DFT results

intermetallic FeCo2 (Cmcm) | r2SCAN meta-GGA | shear modulus 109 GPa | Young's modulus 278 GPa | Poisson ratio 0.27 | density 8.56 g/cm³ | hydrostatic bulk modulus 200 GPa | universal anisotropy index 0.85